Simulation summary

one In atom filling a single Ir vacancy 0.8 Å beneath the Si-terminated (011) facet of IrSi, lattice constants ordered b < a < c, indium displaced from the site upon relaxation by r²SCAN+rVV10 on rescaled rev-vdW-DF2 geometries (remark: the same calculation in rev-vdW-DF2 missed its lab check on pure metals; reference state: a whole plane shifted sideways, so it may depend on the slab's size) -> ΔE_seg (this site minus the equivalent site at 3.5 Å depth) -1.19 eV
aluminum nitride [P6₃mc], Ca_Al at the inversion domain boundary with the IDB* structure on the (10-10) plane, defect charge of -1 by r2SCAN meta-GGA (remark: not checked against measurements) -> segregation energy at the site closest to the fault plane (negative = bound) -0.128 eV